Task: estimate the HSE06 hybrid DFT result for yttrium silver fluoride (YAgF$_{4}$) [P4/mmm, tetragonal].
Answer: enthalpy of formation -3.27 eV per atom